Computed values

A Zn atom (bonded to 4 O at 1.90 to 2.01 Å) in amorphous oxide with a metal composition of In:Ga:Zn = 1:1:4 (pristine, quenched model 4) was studied in r²SCAN with semicore states (remark: such values missed their lab check; a learned potential made the glass), where its ⁶⁷Zn quadrupolar coupling constant C_Q equals -21.6 MHz.
Within DFT (r2SCAN), a Zn atom (bonded to 4 O; 3.83 Å from the defect) at interstitial H (charge +1; as a hydroxyl; nearest metals Zn at 2.4 Å, Zn at 2.5 Å, In at 2.6 Å, Ga at 2.9 Å and In at 3.0 Å) in amorphous InGaZnO4 generated with a cooling rate of 3 K/ps (remark: such values missed their lab check; a learned potential made the glass; includes a lasting rearrangement of the glass) is found to have a ⁶⁷Zn quadrupolar coupling constant C_Q of -25.0 MHz and an EFG asymmetry parameter η of 0.41.
A Zn atom (bonded to 3 O and 1 H; to 4 O without the defect; 1.66 Å from the defect) at an O vacancy holding one H (charge +1; as H on metal; the missing O was bonded to 1 In and 3 Zn; nearest metals Zn at 1.7 Å, In at 2.1 Å, Zn at 2.2 Å, Zn at 2.5 Å and Zn at 3.1 Å) in a-InZnO (In:Zn = 1:3) was studied in HSE06 on r²SCAN geometries (remark: such values missed their lab check; a learned potential made the glass), where its ⁶⁷Zn quadrupolar coupling constant C_Q equals 15.2 MHz.
A Zn atom (bonded to 3 O; to 4 O without the defect; 2.43 Å from the defect) at an O vacancy holding one H (charge +1; as H on metal; the missing O was bonded to 1 In and 2 Zn; nearest metals Zn at 1.9 Å, In at 2.1 Å, Zn at 2.4 Å, Zn at 3.0 Å and Zn at 3.0 Å) in amorphous In-Ga-Zn oxide (In:Ga:Zn = 1:3:6) was studied in LAK on r²SCAN geometries (remark: such values missed their lab check; a learned potential made the glass), where its ⁶⁷Zn quadrupolar coupling constant C_Q equals 57.5 MHz.